{"formula": "Al4 Ca3 O9", "sg": "Cmm2", "xc": "the Bethe-Salpeter equation (on r2SCAN's bands)", "BSE-calculated electron–hole binding energy of the lowest-lying spin-singlet exciton [eV]": 0.644, "energy of the first bright exciton relative to the lowest singlet exciton [meV]": 0.000, "offset above S_1 of the lowest singlet exciton that is not optically dark [meV]": 0.000, "total oscillator strength density of the lowest-lying bright exciton [per nm³]": 0.26, "lowest bright exciton oscillator strength for optimally polarised light [per nm³]": 0.8, "exciton singlet–triplet splitting [meV]": 58.1}
{"formula": "Ag1 Ba23 O48 Tc1 W7", "sg": "F-43m", "xc": "the Bethe-Salpeter equation (on r2SCAN's bands)", "BSE-calculated electron–hole binding energy of the lowest-lying spin-singlet exciton [eV]": 0.625, "exciton singlet–triplet splitting [meV]": 461.3}
{"formula": "Cs8 Ge1 Hf2 O35 Te1 Ti11 Zr2", "sg": "P1", "case": "gap: G0W0", "xc": "the Bethe-Salpeter equation (on r2SCAN's bands)", "BSE-calculated electron–hole binding energy of the lowest-lying spin-singlet exciton [eV]": 1.260, "offset above S_1 of the lowest singlet exciton that is not optically dark [meV]": 116, "exciton singlet–triplet splitting [meV]": 60.6}
{"formula": "La1 Na3 O6", "sg": "P1", "case": "gap: G0W0", "xc": "the Bethe-Salpeter equation (on r2SCAN's bands)", "BSE-calculated electron–hole binding energy of the lowest-lying spin-singlet exciton [eV]": 2.235, "offset above S_1 of the lowest singlet exciton that is not optically dark [meV]": 0.000, "exciton singlet–triplet splitting [meV]": 962.4}
{"formula": "O12 P2 Si1 Sn3", "sg": "P1", "case": "gap: HSE06", "xc": "the Bethe-Salpeter equation (on r2SCAN's bands)", "BSE-calculated electron–hole binding energy of the lowest-lying spin-singlet exciton [eV]": 0.935, "energy of the first bright exciton relative to the lowest singlet exciton [meV]": 0.000, "offset above S_1 of the lowest singlet exciton that is not optically dark [meV]": 0.000, "total oscillator strength density of the lowest-lying bright exciton [per nm³]": 0.40, "lowest bright exciton oscillator strength for optimally polarised light [per nm³]": 1.2, "exciton singlet–triplet splitting [meV]": 1443.4}
{"formula": "Ag2 Bi1 Cl1 F3 I1", "sg": "P-1", "xc": "the Bethe-Salpeter equation (on r2SCAN's bands)", "BSE-calculated electron–hole binding energy of the lowest-lying spin-singlet exciton [eV]": 0.499, "energy of the first bright exciton relative to the lowest singlet exciton [meV]": 0.000, "offset above S_1 of the lowest singlet exciton that is not optically dark [meV]": 0.000, "total oscillator strength density of the lowest-lying bright exciton [per nm³]": 0.47, "lowest bright exciton oscillator strength for optimally polarised light [per nm³]": 1.4}
{"formula": "Mg11InSe4S8", "sg": "P1", "xc": "the Bethe-Salpeter equation (on r2SCAN's bands)", "BSE-calculated electron–hole binding energy of the lowest-lying spin-singlet exciton [eV]": 0.519, "total oscillator strength density of the lowest-lying bright exciton [per nm³]": 0.12, "lowest bright exciton oscillator strength for optimally polarised light [per nm³]": 0.4, "exciton singlet–triplet splitting [meV]": 120.1}
{"formula": "orthorhombic LiInS₂", "case": "gap: HSE06", "xc": "the Bethe-Salpeter equation (on r2SCAN's bands)", "BSE-calculated electron–hole binding energy of the lowest-lying spin-singlet exciton [eV]": 0.205, "energy of the first bright exciton relative to the lowest singlet exciton [meV]": 0.000, "offset above S_1 of the lowest singlet exciton that is not optically dark [meV]": 0.000, "total oscillator strength density of the lowest-lying bright exciton [per nm³]": 0.53, "lowest bright exciton oscillator strength for optimally polarised light [per nm³]": 1.6, "exciton singlet–triplet splitting [meV]": 50.3}
{"formula": "Li1 O8 Sb3", "sg": "Immm", "xc": "the Bethe-Salpeter equation (on r2SCAN's bands)", "BSE-calculated electron–hole binding energy of the lowest-lying spin-singlet exciton [eV]": 0.230, "offset above S_1 of the lowest singlet exciton that is not optically dark [meV]": 230, "exciton singlet–triplet splitting [meV]": 16.8}
{"formula": "Si7C7F", "sg": "P-3m1", "case": "gap: HSE06", "xc": "the Bethe-Salpeter equation (on r2SCAN's bands)", "BSE-calculated electron–hole binding energy of the lowest-lying spin-singlet exciton [eV]": 0.253, "offset above S_1 of the lowest singlet exciton that is not optically dark [meV]": 43, "exciton singlet–triplet splitting [meV]": 17.6}
{"formula": "As1 Cu1 F6 N2", "sg": "P2₁2₁2₁", "case": "gap: HSE06", "xc": "the Bethe-Salpeter equation (on r2SCAN's bands)", "BSE-calculated electron–hole binding energy of the lowest-lying spin-singlet exciton [eV]": 3.217, "offset above S_1 of the lowest singlet exciton that is not optically dark [meV]": 0.000, "exciton singlet–triplet splitting [meV]": 353.5}
{"formula": "H2 O6 S1 Ti1", "sg": "P-1", "case": "gap: G0W0", "xc": "the Bethe-Salpeter equation (on r2SCAN's bands)", "BSE-calculated electron–hole binding energy of the lowest-lying spin-singlet exciton [eV]": 1.740, "energy of the first bright exciton relative to the lowest singlet exciton [meV]": 366, "offset above S_1 of the lowest singlet exciton that is not optically dark [meV]": 46, "total oscillator strength density of the lowest-lying bright exciton [per nm³]": 0.52, "lowest bright exciton oscillator strength for optimally polarised light [per nm³]": 1.6, "exciton singlet–triplet splitting [meV]": 455.9}
{"formula": "Bi5 O36 Pb1 Pt1 Sc5 Sr12", "sg": "P1", "xc": "the Bethe-Salpeter equation (on r2SCAN's bands)", "BSE-calculated electron–hole binding energy of the lowest-lying spin-singlet exciton [eV]": 0.318, "exciton singlet–triplet splitting [meV]": 4.6}
{"formula": "Mg15 O48 Ru1 Ti16", "sg": "R3", "xc": "the Bethe-Salpeter equation (on r2SCAN's bands)", "BSE-calculated electron–hole binding energy of the lowest-lying spin-singlet exciton [eV]": 0.898, "exciton singlet–triplet splitting [meV]": 278.3}
{"formula": "Ba7 O72 Te1 Ti32", "sg": "Amm2", "case": "gap: HSE06", "xc": "the Bethe-Salpeter equation (on r2SCAN's bands)", "BSE-calculated electron–hole binding energy of the lowest-lying spin-singlet exciton [eV]": 0.589, "exciton singlet–triplet splitting [meV]": 6.4}
{"formula": "cubic ZrW₂O₈", "sg": "P2₁3", "case": "gap: HSE06", "xc": "the Bethe-Salpeter equation (on r2SCAN's bands)", "BSE-calculated electron–hole binding energy of the lowest-lying spin-singlet exciton [eV]": 1.612, "offset above S_1 of the lowest singlet exciton that is not optically dark [meV]": 29}
{"formula": "Ba4 Nb2 O17 Rb4 Ti1 W1", "sg": "P1", "case": "gap: HSE06", "xc": "the Bethe-Salpeter equation (on r2SCAN's bands)", "BSE-calculated electron–hole binding energy of the lowest-lying spin-singlet exciton [eV]": 1.709, "offset above S_1 of the lowest singlet exciton that is not optically dark [meV]": 0.000, "exciton singlet–triplet splitting [meV]": 897.4}
{"formula": "K1 Li2 O2 Rb1", "sg": "P4/nmm", "case": "gap: HSE06", "xc": "the Bethe-Salpeter equation (on r2SCAN's bands)", "BSE-calculated electron–hole binding energy of the lowest-lying spin-singlet exciton [eV]": 0.678, "energy of the first bright exciton relative to the lowest singlet exciton [meV]": 12, "offset above S_1 of the lowest singlet exciton that is not optically dark [meV]": 12, "total oscillator strength density of the lowest-lying bright exciton [per nm³]": 0.59, "lowest bright exciton oscillator strength for optimally polarised light [per nm³]": 0.9, "exciton singlet–triplet splitting [meV]": 48.4}
{"formula": "ScAlO3 perovskite", "sg": "Pnma", "xc": "the Bethe-Salpeter equation (on r2SCAN's bands)", "BSE-calculated electron–hole binding energy of the lowest-lying spin-singlet exciton [eV]": 0.919, "energy of the first bright exciton relative to the lowest singlet exciton [meV]": 94, "offset above S_1 of the lowest singlet exciton that is not optically dark [meV]": 94, "exciton singlet–triplet splitting [meV]": 104.0}
{"formula": "O8 P1 Pb3 V1", "sg": "R3m", "case": "gap: HSE06", "xc": "the Bethe-Salpeter equation (on r2SCAN's bands)", "BSE-calculated electron–hole binding energy of the lowest-lying spin-singlet exciton [eV]": 0.891, "energy of the first bright exciton relative to the lowest singlet exciton [meV]": 51, "offset above S_1 of the lowest singlet exciton that is not optically dark [meV]": 51, "total oscillator strength density of the lowest-lying bright exciton [per nm³]": 0.64, "lowest bright exciton oscillator strength for optimally polarised light [per nm³]": 1.0, "exciton singlet–triplet splitting [meV]": 286.2}
{"formula": "Al8 Cu1 Li7 O16", "sg": "R-3m", "xc": "the Bethe-Salpeter equation (on r2SCAN's bands)", "BSE-calculated electron–hole binding energy of the lowest-lying spin-singlet exciton [eV]": 1.997, "exciton singlet–triplet splitting [meV]": 402.4}
{"formula": "F1 H1 Se1 Si1", "sg": "Pm", "case": "gap: HSE06", "xc": "the Bethe-Salpeter equation (on r2SCAN's bands)", "BSE-calculated electron–hole binding energy of the lowest-lying spin-singlet exciton [eV]": 1.206, "energy of the first bright exciton relative to the lowest singlet exciton [meV]": 0.000, "offset above S_1 of the lowest singlet exciton that is not optically dark [meV]": 0.000, "total oscillator strength density of the lowest-lying bright exciton [per nm³]": 0.12, "lowest bright exciton oscillator strength for optimally polarised light [per nm³]": 0.4, "exciton singlet–triplet splitting [meV]": 263.6}